monoclinic Sn$_2$Zn$_2$AsP$_3$ (No. 5) by MACE-MPA-0+D3(BJ) (machine-learned potential) → transverse elastic wave velocity in the polycrystal 2.577 km s⁻¹, Debye temperature (elastic) 301.2 K
trigonal MoTaN$_2$ (No. 164), neutral Ta antisite on the Mo site (Ta$_{Mo}$), 36 atoms per supercell by DFT (PBE) → DOS within ~0.4 eV of E$_F$ 0.376 states/eV per atom